Computed values

Task: estimate the transition-state theory on HSE06-D3(BJ)//r2SCAN+rVV10 with a CCSD(T) cluster correction result for the reaction H2S(g) → SH* + H* (dissociative adsorption) at the two atoms of one dimer (bare Si and bare Si) on otherwise Cl-covered Si(001) with a (2×1) reconstruction (2.36 nm² slab cell) (remark: r2SCAN+rVV10 missed its lab check on barriers).
Answer: log10 of the surface reaction rate constant in s⁻¹, starting from the adsorbed state, at 400 °C 10.3, log10 of the surface reaction rate constant in s⁻¹, starting from the adsorbed state, at 600 °C 10.9, log10 of the surface reaction rate constant in s⁻¹, starting from the adsorbed state, at 800 °C 11.2 and log10 of the surface reaction rate constant in s⁻¹, starting from the adsorbed state, at 1000 °C 11.5

Task: estimate the transition-state theory on ωB97M-V//r2SCAN+rVV10 with a CCSD(T) cluster correction result for the etch step (*Ge)2(*SiH)GeH + HF(g) + H2O(g) → (*Ge)2(*SiH)GeF + H2(g) + H2O(g) (HF replacing H, with H2O as the proton's relay) on Si<sub>0.5</sub>Ge<sub>0.5</sub>(100)(2×1) with one H per dimer atom (lateral cell area of 1.22 nm²) (remark: r2SCAN+rVV10 missed its lab check on barriers; one random arrangement of the alloy).
Answer: log10 of the surface reaction rate constant in s⁻¹ at 25 °C, from the adsorbed state -19.1, log10 of the surface reaction rate constant in s⁻¹ at 250 °C, from the adsorbed state -5.5 and log10 of the surface reaction rate constant in s⁻¹ at 600 °C, from the adsorbed state 1.7

Task: estimate the transition-state theory on HSE06-D3(BJ)//r2SCAN+rVV10 result for the reaction O-H* + O-Ru(EtCp)* → (O)2Ru* + EtCpH (later ligand exchange; following O-H* + Ru(EtCp)(dmpd) → O-Ru(EtCp)* + Hdmpd; the grafted Ru is bonded to one O and one OH of the surface; dmpd = 2,4-dimethylpentadienyl) on amorphous SiO2 with 4.1 OH per nm² (1.45 nm² cell) (remark: r2SCAN+rVV10 missed its lab check on barriers; a spin crossing wasn't calculated; may be largely strain; one patch of a glass that a learned potential made; the products lie above the transition state).
Answer: common logarithm of the reaction rate constant over the barrier (s⁻¹) at T = 100 °C -2.1, common logarithm of the reaction rate constant over the barrier (s⁻¹) at T = 200 °C 1.0, common logarithm of the reaction rate constant over the barrier (s⁻¹) at T = 300 °C 3.1 and common logarithm of the reaction rate constant over the barrier (s⁻¹) at T = 400 °C 4.5

Q: What does transition-state theory on rev-vdW-DF2//r2SCAN+rVV10 give for the etch step (*Ge)2(*GeH)GeH + H2O(g) + NH3(g) → (*Ge)2(*GeH)Ge(OH) + H2(g) + NH3(g) (H2O replacing H, with NH3 as the proton's relay) on H-Ge(100) surface (2×1, 1 H on each dimer atom) (periodic slab with a lateral area of 1.28 nm²) (remark: r2SCAN+rVV10 missed its lab check on barriers)?
A: The log10 k (k in s⁻¹, reaction from the adsorbed state, 25 °C) is -9.3, the log10 k (k in s⁻¹, reaction from the adsorbed state, 250 °C) is -0.9 and the log10 k (k in s⁻¹, reaction from the adsorbed state, 600 °C) is 3.6.

Q: What does transition-state theory on rev-vdW-DF2//r2SCAN+rVV10 give for the reaction N-H* + SiH2(NEt2)2 → N-SiH(NEt2)2* + H2 (first ligand exchange) on β-Si<sub>3</sub>N<sub>4</sub>(0001) (NH<sub>2</sub>: 6.0/nm², NH: 6.0/nm²) (periodic cell with a 1.50 nm² cross section) (remark: r2SCAN+rVV10 missed its lab check on barriers)?
A: The base-10 logarithm of the forward reaction rate constant (s⁻¹) from the adsorbed complex at 100 °C is -5.2, the base-10 logarithm of the forward reaction rate constant (s⁻¹) from the adsorbed complex at 200 °C is -1.6, the base-10 logarithm of the forward reaction rate constant (s⁻¹) from the adsorbed complex at 300 °C is 0.8 and the base-10 logarithm of the forward reaction rate constant (s⁻¹) from the adsorbed complex at 400 °C is 2.4.